DFT results

the reaction SiHBr3* → SiBr3* + H* on Mo(110); rev-vdW-DF2 (remark: it probably has a faster way to split; the saddle is mainly another motion than the bond's breaking; further bonds break past the saddle); Si–H distance in the transition state, breaking bond: 1.49 Å; absolute value of the transition-state imaginary frequency, frozen slab: 19 cm^-1; net Bader charge of the adsorbate at the transition state: -0.16 e; ZPE(TS) − ZPE(reactant state): 0.02 eV
gas-phase dissociation TeH(OMe)⁻ → Te(OMe)⁻ + H; ωB97M-V//ωB97X-D3(BJ) (remark: not checked against measurements); E_diss at 0 K: 1.46 eV
monoclinic zirconium dioxide (space group P21/c), Zr self-interstitial (Zr_i), charge +1, spin 1/2, about C1 symmetry, nucleus: Zr with 7 O at 2.05 to 2.28 Å, 5.32 Å from the atom with the most spin; PBEsol on HSE06 geometries (remark: hardly checked against measurements for such a metal; the orbital term is left out, and may be large; the isotropic part lacks core polarization); Zr-91 spin-dipolar hyperfine constant A_dip (A∥ = A_iso + 2A_dip): -0.52 MHz
cubic aluminum arsenide, interstitial H (H_i), charge -1, C2v symmetry, local vibrational mode: the 4th highest of 4, mostly of atoms other than the defect's H, in a phonon gap; r2SCAN meta-GGA (remark: the cell may be too small); fractional contribution to the mode's kinetic energy from the larger contributor of 2 aluminum atoms 1.85 Å from the defect's hydrogen: 0.44; fraction of the mode's kinetic energy on an Al atom 1.85 Å from the defect's H (smaller fraction of 2 such atoms): 0.30; kinetic energy fraction of the mode localized on an As atom near the defect: 0.06